DFT results

Na (Im-3m) (at 4 GPa) was studied in PW91, where its mean density of states in a window of roughly ±0.2 eV centred on E_F equals 0.380 states/eV per atom, its avg. Fermi velocity v_F equals 11.74 10⁵ m/s, its ħω_p (directional average) equals 6.950 eV and its ρ_0λ averaged over transport directions equals 11.56 10⁻¹⁶ Ω m². In the lab, Na (bcc, Im-3m) at ambient pressure shows a plasma energy of 5.71 eV (optical). Within r²SCAN+D3(BJ)-ATM, orthorhombic Sb2AsClI2 (Pmc21, #26) (remark: doubtful: it includes the strain energy of another functional's geometry) is found to have an E_f of -0.4 eV per atom. tetragonal Ca3F2Br4 (I4/mmm, #139) was studied in PET-MAD-S 1.6 (machine-learned potential), where its Hill-averaged shear modulus G_H equals 7.75 GPa, its Young's modulus (Voigt–Reuss–Hill average) equals 20.77 GPa, its second-order elastic constant C11 equals 34.71 GPa, its second-order elastic constant C12 equals 14.00 GPa, its second-order elastic constant C13 equals 3.02 GPa and its second-order elastic constant C33 equals 97.52 GPa. Within LDA, rhombohedral SiGe (R-3m, #166) (+1% uniaxial strain along [0001]) (remark: doubtful: the gap is so narrow that the bands may be inverted) is found to have an electron effective mass of 0.19 m_0.